Computed values

OH* → H* + O* on Si-terminated Mo₃Si(110) with 11.8 O/nm² preadsorbed (A = 1.35 nm²) was studied in rev-vdW-DF2 (remark: the layer has a lower arrangement that the search missed; the surface itself rearranges; the layer rearranges into a higher form than its reference, and a lower one may exist), where its O-H distance in the transition state (breaking bond) equals 1.41 Å, its magnitude of the transition state's imaginary frequency (rigid slab) equals 1145 cm-1, its net Bader charge on the adsorbate in the transition state equals -1.27 e and its zero-point correction to the forward barrier equals -0.15 eV.

the surface reaction CH₃CH₂OH_ads → CH₃CH₂O_ads + H_ads on Rh(111) with 3.0 × 10¹⁴ cm⁻² of preadsorbed CH₂CHCH₂ (A = 1.01 nm²) was studied in rev-vdW-DF2, where its O-H distance in the transition state (breaking bond) equals 1.48 Å, its magnitude of the transition state's imaginary frequency (rigid slab) equals 918 cm-1, its net Bader charge on the adsorbate in the transition state equals -0.34 e and its zero-point correction to the forward barrier equals -0.21 eV.

the surface reaction CH₃CH₂OH_ads → CH₃CH₂O_ads + H_ads on Mo(110) with 2.7 × 10¹⁴ cm⁻² of preadsorbed CH₂CHCH₂ (A = 1.12 nm²) was studied in rev-vdW-DF2, where its O-H distance in the transition state (breaking bond) equals 1.17 Å, its magnitude of the transition state's imaginary frequency (rigid slab) equals 910 cm-1, its net Bader charge on the adsorbate in the transition state equals -0.37 e and its zero-point correction to the forward barrier equals -0.17 eV.

H₂O* → OH* + H* on Hf/N-terminated HfN(100) was studied in rev-vdW-DF2, where its O-H distance in the transition state (breaking bond) equals 1.26 Å, its magnitude of the transition state's imaginary frequency (rigid slab) equals 1159 cm-1, its net Bader charge on the adsorbate in the transition state equals -0.18 e and its zero-point correction to the forward barrier equals -0.11 eV.

Within rev-vdW-DF2, CH₃OH(ads) → CH₃O(ads) + H(ads) on MeCp-covered Ru(0001) (1.9 MeCp/nm²) (A = 1.59 nm²) is found to have a O-H distance in the transition state (breaking bond) of 1.40 Å, a magnitude of the transition state's imaginary frequency (rigid slab) of 1138 cm-1, a net Bader charge on the adsorbate in the transition state of -0.40 e and a zero-point correction to the forward barrier of -0.22 eV.

the bond-breaking step HCOOH* → HCOO* + H* on chlorine-precovered iridium (111), 7.8 Cl nm⁻² (A = 1.03 nm²) was studied in rev-vdW-DF2 (remark: the search may have missed a lower arrangement of the layer), where its O-H distance in the transition state (breaking bond) equals 1.67 Å, its magnitude of the transition state's imaginary frequency (rigid slab) equals 194 cm-1, its net Bader charge on the adsorbate in the transition state equals -0.37 e and its zero-point correction to the forward barrier equals -0.17 eV.

the reaction OH* → H* + O* on Al/Cu-terminated η2-CuAl(001) (axes b < c < a) was studied in rev-vdW-DF2, where its O-H distance in the transition state (breaking bond) equals 1.45 Å, its magnitude of the transition state's imaginary frequency (rigid slab) equals 1312 cm-1, its net Bader charge on the adsorbate in the transition state equals -1.50 e and its zero-point correction to the forward barrier equals -0.19 eV.

the cleavage of one H atom from adsorbed CH₃OH to form CH₃O* and H* on the Sc/Si termination of ScSi(010) (axes chosen so that c < a < b) was studied in rev-vdW-DF2, where its O-H distance in the transition state (breaking bond) equals 1.34 Å, its magnitude of the transition state's imaginary frequency (rigid slab) equals 1146 cm-1, its net Bader charge on the adsorbate in the transition state equals -0.62 e and its zero-point correction to the forward barrier equals -0.20 eV.